First-principles data

At the DD-r2SCAN level, Hfᵢ in m-HfO₂ (spin state with total moment 0 μB for defect charge 0 and 1 μB for defect charge -1) (remark: a lower electronic state was found; from an extrapolated curve; such values missed their lab check) shows a lattice relaxation energy in charge state -1, starting from the relaxed structure of charge state 0 of 0.98 eV and a Huang–Rhys factor in charge state -1, starting from the geometry of charge state 0 of 44.

At the r2SCAN meta-GGA level, Pt(Si) in β-Si₃N₄ (spin state with total moment 1 μB for defect charge -3 and 0 μB for defect charge -4) (remark: an unsure charge correction; such values missed their lab check) shows a lattice relaxation energy in charge state -3, starting from the relaxed structure of charge state -4 of 1.01 eV, a Huang–Rhys factor in charge state -3, starting from the geometry of charge state -4 of 39, an effective phonon energy ħΩ in charge state -3, along the -3/-4 configuration coordinate of 22 meV, a lattice relaxation energy in charge state -4, starting from the relaxed structure of charge state -3 of 1.10 eV, a Huang–Rhys factor in charge state -4, starting from the geometry of charge state -3 of 39 and an effective phonon energy ħΩ in charge state -4, along the -3/-4 configuration coordinate of 24 meV.

According to HSE06 hybrid DFT, a nearest-neighbor B(Si)–Va(Si) pair in diamond cubic Si (Fd3̄m) (spin state with total moment 0 μB for defect charge +1 and 1 μB for defect charge 0) (remark: such values missed their lab check) has a lattice relaxation energy in charge state +1, starting from the relaxed structure of charge state 0 of 0.17 eV, a Huang–Rhys factor in charge state +1, starting from the geometry of charge state 0 of 13, an effective phonon energy ħΩ in charge state +1, along the +1/0 configuration coordinate of 13 meV, a lattice relaxation energy in charge state 0, starting from the relaxed structure of charge state +1 of 0.22 eV, a Huang–Rhys factor in charge state 0, starting from the geometry of charge state +1 of 17 and an effective phonon energy ħΩ in charge state 0, along the +1/0 configuration coordinate of 13 meV.

According to DD-r2SCAN, Va(Si) in α-quartz SiO₂ (spin state with total moment 0 μB for defect charge -2 and 1 μB for defect charge -3) (remark: a lower electronic state was found; an unsure charge correction; such values missed their lab check) has a lattice relaxation energy in charge state -2, starting from the relaxed structure of charge state -3 of 4.74 eV and a lattice relaxation energy in charge state -3, starting from the relaxed structure of charge state -2 of 4.95 eV.